Simulation summary

At the CCSD(T)//ωB97X-D3(BJ) level, the gas-phase dissociative ionization e⁻ + nPrNH2 → CH3CH2CH2NH + H⁺ + 2 e⁻ (parent molecule: propylamine) shows a thermodynamic threshold energy at 0 K of 17.80 eV.